Simulation summary

When a 52.2°-misoriented bicrystal of CsCl-type RuAl with Ru replaced by Al at the asymmetric Σ75 (3 4̄ 0)/(2 1̄1 10) interface (lowest-energy configuration found, 3.0 antisites/nm²) is calculated with PBEsol (remark: not checked against measurements), the per-antisite average segregation energy relative to a bulk RuAl substitutional site (negative values favour segregation) is -1.11 eV.